DFT results

## low-density amorphous InGaZnO₄ (5.53 g/cm³), O atom (bonded to 2 Ga and 1 Zn; to 1 In, 1 Ga and 1 Zn without the defect; 2.17 Å from the defect) at an O vacancy (charge +2; the missing O was bonded to 1 Ga and 2 Zn; nearest metals Zn at 2.2 Å, Ga at 2.3 Å, Zn at 2.5 Å, Zn at 3.1 Å and Ga at 3.7 Å)
HSE06 on r2SCAN geometries results
remark: such values missed their lab check; a learned potential made the glass
NQCC C_Q for ¹⁷O: 6.38 MHz